Computed values

crystal  space group  system  method  remark  result
monoclinic HfO2, space group P21/c, doped with europium (6.25% of cation sites) and containing 1.56% compensating oxygen vacancies  -  cell and ions relaxed to zero stress, single Hf30Eu2O63 SQS cell  r²SCAN+rVV10  -  ECN of Eu 6.8; mean bond length of europium atoms 2.300 Å; ECN of Hf 6.6; mean bond length of hafnium atoms 2.123 Å; ECN of O 3.4; mean bond length of oxygen atoms 2.131 Å
amorphous HfO2 surface at a coverage of 6.7 F atoms per nm²  -  surface Hf atom (bonded to 3 O and 4 F, and to N of the adsorbate; 2.7 Å below the adsorbate-free surface's top heavy atom) beside intact adsorbed aniline, coverage = 0.84/nm2  PBEsol ΔSCF on r²SCAN+rVV10 geometries  its lab check passed, but had no case like this; one small patch, and a learned potential made the glass; the surface is metastable, as it has a lower form; its calibration, in a metal, may not carry over; less sure for a transition metal in a compound  binding energy E_b of the hafnium 4f7/2 level with respect to the vacuum level of the surface without adsorbates (calibrated to one measured line) 22.26 eV
detachment of the C(CH2)CHCHCHCH ring from Ir(cyclo[C(CH2)CHCHCHCH])* on Ir(111), with both the ring and Ir remaining adsorbed  -  -  RPBE//rev-vdW-DF2  this method puts whole depositions too far uphill  ΔE_r (each adsorbed species calculated separately) 0.63 eV
reactant complex for gas-phase oxidative addition of SiH4 to NiCl2 to give NiH(SiH3)Cl2  -  total spin 1  ωB97X-D3(BJ)  -  ΔS(298 K, 1 bar) relative to separated reactants -95.2 J/(mol K); Hirshfeld partial charge summed over the first reactant's atoms -0.17 e; total spin population on the atoms of the first reactant 1.92
clean ZrN(100) slab  -  etch step *NH + HBr(g) → Br (on 1 Zr) + *NH-H (HBr splitting its H-Br bond; once the site has reacted with 1 HBr), 1.36 nm² slab cell  RPBE//r²SCAN+rVV10  not checked against measurements; its electronic state is in doubt  ΔE_ads before reaction (negative if bound) -0.27 eV
silicon–tantalum neutral-atom pair in isolation  -  lowest-energy electronic solution found, vs. two non-interacting atoms  scalar-relativistic ωB97M-V  not checked against measurements; lacks spin-orbit coupling, which matters here  interaction energy at a separation of 0.9 Å 185.3 eV; interaction energy at a separation of 1 Å 118.2 eV; interaction energy at a separation of 1.1 Å 74.75 eV; interaction energy at a separation of 1.2 Å 47.49 eV; interaction energy at a separation of 1.3 Å 30.41 eV; interaction energy at a separation of 1.4 Å 19.33 eV
pristine Si(001)(2×1)  -  band of the As-H stretch of AsH2 bonded to Si (2 modes per cell) at the reacting site after the step AsH3(g) → AsH2* + H* (at the two atoms of one dimer (bare Si and bare Si)), 2.4 nm² per periodic cell  DFT (PBEsol)  not checked against measurements; the product may have lower forms  integrated IR absorption intensity per cell, polarised along the surface normal 3.6 km/mol
methylated amorphous SiO2 (a model of SiOCH), with 2.8 Si-CH3 and 1.4 OH per nm²  -  reaction O-H* + benzaldehyde → O-(benzaldehyde·H)*, 1.45 nm² cell, gas at 10 Pa  transition-state theory on optB88-vdW//r²SCAN+rVV10  r2SCAN+rVV10 missed its lab check on sticking probabilities; a lower, reacted state exists; one patch of a glass that a learned potential made; the slab may have a lower form  Arrhenius activation energy for reaction from the adsorbed state (250 °C) 1.47 eV; decadic logarithm of the rate coefficient in s⁻¹ for reaction out of the adsorbed state at 250 °C -2.0; log10 k_r (reverse reaction, k_r in s⁻¹) at 250 °C 2.8; log10 of the forward turnover frequency in s⁻¹ at 250 °C, neglecting the reverse reaction -6.6
O-precovered Ru(0001) (0.25 ML, hcp sites, 2×2)  -  C atom (in C5H5; bonded to H and 2 C, and to Ru of the surface; C-C 1.42 to 1.46 Å, C-surface Ru 2.40 Å; one of 2 alike) of the adsorbed product of the step RuCp2 → Ru(C5H5)* + C5H5*, coverage = 0.99/nm2  r²SCAN ΔSCF on r²SCAN+rVV10 geometries  not checked against measurements; the product may have lower forms  binding-energy shift ΔE_B of the C 1s level from that of C bound to H, 2 C and Ru in gaseous Cp2Ru after addition of the adsorbate-free surface's work function φ -0.56 eV; initial-state part of the C 1s shift (relative to C bonded to H, 2 C and Ru in gaseous RuCp2, after adding the adsorbate-free surface's work function) 1.99 eV; final-state (screening) part of the C 1s shift (relative to C bonded to H, 2 C and Ru in gaseous RuCp2, after adding the adsorbate-free surface's work function) -2.55 eV
reactant complex for gas-phase oxidative addition of SiH2Cl2 to PtCl2(CO) to give PtH(SiHCl2)Cl2(CO)  -  multiplicity = 1  ωB97X-D3(BJ)  -  ΔS(298 K, 1 bar) relative to separated reactants -166.4 J/(mol K); r(Pt–Cl) for the extra bond linking the two reactants 2.39 Å; MBO(Pt–Cl) for the additional bond between reactants 1 and 2 0.42; r(Cl–Si) for the extra bond linking the two reactants 2.96 Å; MBO(Cl–Si) for the additional bond between reactants 1 and 2 0.17; Hirshfeld partial charge summed over the first reactant's atoms -0.14 e
C2H6 adsorbed on Si-terminated TiSi(210) (axes b < c < a)  -  -  rev-vdW-DF2  this method missed its lab check  E_ads (negative if bound) -0.37 eV; E_f (vs. CH4(g), H2(g)) 0.35 eV
amorphous In-Ga-Zn-O (In:Ga:Zn = 2:3:1)  -  In atom (bonded to 5 O; 3.65 Å from the defect) at interstitial H (charge -1; as H on metal; nearest metals Zn at 1.6 Å, Ga at 1.9 Å, Zn at 2.3 Å, Ga at 2.8 Å and Ga at 3.0 Å)  HSE06 on r²SCAN geometries  such values missed their lab check, which had only other elements; a learned potential made the glass; usually not the lowest form at this charge  ¹¹⁵In NMR quadrupolar coupling parameter C_Q 188 MHz
near-interfacial V_O defect containing 2 added H atoms, a-Al2O3 on a-InGa3Zn2O8  -  within non-crystalline Al2O3, 5.2 Å from interface no. 1  DFT (r2SCAN)  one site in one model; one charge is only metastable; the passivant doesn't stay bonded at the defect; the same calculation in HSE06 missed its lab check  ε(+4/+3) − E_VBM, a-InGa3Zn2O8 3.53 eV; ε(+3/+2) − E_VBM, a-InGa3Zn2O8 -0.70 eV
zinc-blende AlAs  F-43m  interstitial Cu, in the lowest form on its migration path  hybrid DFT (HSE06)  not checked against measurements  elastic dipole P at charge +1, Fermi level at the valence band maximum, with P_ij = P δ_ij (positive for expansion of the host) 3.0 eV
corundum (alumina)  -  substitutional arsenic impurity at the aluminum site (AsAl), charge -3, spin 1/2, about C1 symmetry, nucleus: Al with 6 O at 1.85 to 2.02 Å, 2.67 Å from the atom with the most spin  r²SCAN on HSE06 geometries  this charge is never the stable one  integrated spin magnetization in the atom's Voronoi volume 0.053 electrons
a-InGaZnO4 at a low density of 5.53 g/cm³  -  In atom (neighbours O at 2.04, 2.09, 2.29 and 2.44 Å; H at 1.72 Å; nearest metal Zn at 3.12 Å; 1.72 Å from the defect) at an O vacancy holding two H (charge 0; as two H on metals; the missing O was bonded to 2 In and 1 Zn; nearest metals In at 2.0 Å, Zn at 2.1 Å, In at 2.1 Å, Zn at 3.6 Å and Zn at 3.6 Å)  LAK on r²SCAN geometries  such values missed their lab check, which had only other elements; a learned potential made the glass  ¹¹⁵In NMR quadrupolar coupling parameter C_Q -485 MHz; EFG asymmetry parameter η 0.55
amorphous In-Ga-Zn-O (In:Ga:Zn = 1:1:4)  -  O atom (bonded to 1 In and 3 Zn; 3.95 Å from the defect) at an O vacancy (charge +2; the missing O was bonded to 1 In and 3 Zn; nearest metals Zn at 2.0 Å, Zn at 2.3 Å, In at 2.4 Å, Zn at 2.6 Å and Zn at 3.3 Å)  DFT (r2SCAN)  such values missed their lab check; a learned potential made the glass  ¹⁷O quadrupolar coupling constant C_Q -2.34 MHz; EFG asymmetry parameter η 0.89
amorphous In-Ga-Zn-O (In:Ga:Zn = 2:2:1)  -  In atom (bonded to 4 O at 2.01 to 2.15 Å), melt-quench model no. 1, without defects  r²SCAN with semicore states  such values missed their lab check, which had only other elements; a learned potential made the glass  ¹¹⁵In NMR quadrupolar coupling parameter C_Q -312 MHz
one Al atom replacing one Si atom 3.0 Å under the Si-terminated (111) face of NiSi2  -  -  rev-vdW-DF2  -  h_Al above the clean-surface top atomic plane -3.02 Å; off-site displacement of Al 0.02 Å; distance from the aluminum atom to its nearest nickel neighbor 2.38 Å; distance from the aluminum atom to its nearest silicon neighbor 2.71 Å; AIM atomic charge q_Al 1.95 e; largest shift in a host atom's position 0.09 Å
CH3CH2C on the Mo/Si-terminated (110) surface of tetragonal MoSi2  -  -  rev-vdW-DF2  -  minimum adsorbate–surface C–Si distance 1.86 Å; minimum adsorbate–surface C–Mo distance 2.55 Å; maximum C–C bond distance in the adsorbate 1.53 Å; d_max(C-H) within the adsorbate 1.11 Å
amorphous Si3N4, surface groups: 4.3 NH2/nm² + 4.3 NH/nm²  -  reaction N-H* + Ru(EtCp)2 → N-Ru(EtCp)* + EtCpH (Ru(EtCp)2 = bis(ethylcyclopentadienyl)ruthenium) at a full inhibitor layer of HCOOH (bound by HCOOH + NH2* → CHO2* + NH3; 4.3 per nm²), in-plane cell area 1.16 nm²  r²SCAN+rVV10  not checked against measurements; its edge-sharing tetrahedra may be unusually reactive; one patch of a glass that a learned potential made; the slab has a lower form  transition-state level, with the zero of energy at the separated reactants 1.88 eV; transition-state energy relative to the adsorbed state 2.98 eV; E_TS(inhibited) − E_TS(uninhibited), each at its best site 0.27 eV; ΔE_rxn (separated reactants → adsorbed products) 0.85 eV; net reaction energy with reactants and products at infinite separation 2.30 eV
sublimation 1/2 Zn2(C5H15N2Si)2(Et)2(s) → ZnC7H20N2Si(g) (C5H15N2Si has SMILES CN(C)[N-][Si](C)(C)C)  -  molecular crystal, space group P-1, 1 formula unit per primitive cell, an ordered model of a disordered crystal  PBE0-D4//rev-vdW-DF2  the same calculation in rev-vdW-DF2 missed its lab check on differences between like compounds  magnitude of the static lattice energy (vibrations neglected) 105.9 kJ mol⁻¹; ΔH_sub(298 K) estimated as ΔE_static − 2RT 101.0 kJ mol⁻¹
*SiI2OCH3 → *SiIOCH3 + *I on TaSi2(10-12) (Si-terminated)  -  -  rev-vdW-DF2  -  Si-I bond length in the transition state (breaking bond) 2.96 Å; magnitude of the imaginary frequency at the transition state in the rigid-slab approximation 32 1/cm; total net Bader charge of the adsorbed species in the TS geometry -0.55 e; ΔE_ZPE‡ for the forward reaction 0.00 eV
PH3 on clean C54-TiSi2(001)  -  molecularly adsorbed at 0.64 per nm²  RPBE  not checked against measurements; the thin slab distorts; the surface is metastable, as it has a lower form; at best metastable, as a reacted form is lower in r2SCAN+rVV10  adsorption energy E_ads (negative = exothermic) -0.61 eV
CaPd5  P6/mmm  -  r²SCAN with spin–orbit coupling  not checked against measurements  total Fermi surface area, summed over both spins 31.1 Å⁻²; ⟨v_F⟩ 4.72 ×10⁵ m/s; g(E_F), electronic density of states per atom at the Fermi level 0.871 states/(eV atom)
the aqueous equilibrium [Au(H2O)2]⁺ + NO3⁻ ⇌ [Au(NO3)(H2O)] + H2O  -  ligand, in any protonation state: nitrate  r²SCAN-D4/SMD//B3LYP-D4 with no outer waters  the same calculation in ωB97M-V/SMD missed its lab check; the method's mean absolute error on like measurements is 8.8 log units  lg K for complex formation at 25 °C 4.8
a-Si:H with 10 at.% H (H12Si108 model)  -  reaction Si-Si + H2 → Si-H + H-Si of one molecule with one Si-Si bond, at one 2.43 Å bond picked for a low product, with the attacked Si bonded to 4 Si, and the leaving Si to 4 Si at angles of 62°, 91° and 119° to the bond, at the transition state  r²SCAN+rVV10  a learned potential made the glass; the highest of 2 saddles; a higher saddle may lie on the way  net charge on the attacked Si by Bader partitioning -0.35 e; Bader charge on the leaving Si atom 0.14 e; Bader effective charge of the attacking H atom from the molecule -0.22 e; Bader charge of the transferred hydrogen 0.08 e
bare TiN(100) versus amorphous SiO2 with 4.1 OH per nm²  -  initial uptake of RuO4 after the inhibitor benzotriazole (100 Pa; a full layer wherever it stays), precursor at 10 Pa  transition-state theory on rev-vdW-DF2//r²SCAN+rVV10 (no better than guessing on published processes)  this method missed its lab check on sticking probabilities; first steps on ideal surfaces, not a film's selectivity; one patch of a glass that a learned potential made; the limits are for a further step that takes 1 s or no time; the slab has a lower form; this approach missed its lab check on selectivity; uptake on SiO2 may be too low; uptake on TiN(100) is rough  lower-bound log₁₀ uptake-rate ratio, TiN(100)/SiO2, at 150 °C 0.2; lower-bound log₁₀ uptake-rate ratio, TiN(100)/SiO2, at 250 °C -0.2; lower-bound log₁₀ uptake-rate ratio, TiN(100)/SiO2, at 350 °C -2.0; upper limit of the base-10 logarithm of the uptake rate on TiN(100) relative to SiO2 at 150 °C 3.1; upper limit of the base-10 logarithm of the uptake rate on TiN(100) relative to SiO2 at 250 °C 4.6; upper limit of the base-10 logarithm of the uptake rate on TiN(100) relative to SiO2 at 350 °C 5.8
In-Ga-O in the amorphous phase (In:Ga at. ratio 1:2)  -  O atom (of a hydroxyl; neighbours Ga at 2.09 Å (which has 5 O), In at 2.22 Å (6 O), Ga at 2.30 Å (5 O); H at 0.978 Å; 0.98 Å from the defect) at interstitial H (charge -1; as a hydroxyl; nearest metals Ga at 2.5 Å, In at 2.6 Å, Ga at 2.6 Å, In at 2.8 Å and Ga at 2.9 Å)  r²SCAN ΔSCF  a learned potential made the glass; metals trap two of the electrons, and in HSE06 such forms are almost never as stable as charge +1; includes a lasting rearrangement of the glass; without the cell's charged background, about 0.2 eV higher per unit of positive charge  ΔBE(O 1s) relative to the O mean in the defect-free film 0.82 eV
gas-phase oxidative addition Ru(acac)2(CO) + NH3 → RuH(acac)2(NH2)(CO)  -  acac: acetylacetonate  ωB97X-D3(BJ)  a species has a lower, rearranged form; the path may end in a higher isomer of the product  Hirshfeld charge of the ruthenium atom in the product 0.55 e
gas-phase dissociation Ge(iPr)Cl3⁺ → GeCl3⁺ + iPr  -  -  ωB97M-V//ωB97X-D3(BJ)  not checked against measurements  ΔE of dissociation at 0 K 1.90 eV
Si(001)-(2×1), bare except at the reaction site  -  reaction CH3* + H* → CH4(g) (recombinative desorption) at the two atoms of one dimer (Ge-CH3 and Ge-H), in-plane supercell area 2.36 nm²  transition-state theory on RPBE//r²SCAN+rVV10  r2SCAN+rVV10 missed its lab check on barriers; a higher saddle may lie on the way; other bonds change too; the surface rearranged as it relaxed  log₁₀ of the first-order rate constant for barrier crossing at 400 °C, in s⁻¹ -1.2; log₁₀ of the first-order rate constant for barrier crossing at 600 °C, in s⁻¹ 2.3; log₁₀ of the first-order rate constant for barrier crossing at 800 °C, in s⁻¹ 4.4; log₁₀ of the first-order rate constant for barrier crossing at 1000 °C, in s⁻¹ 5.9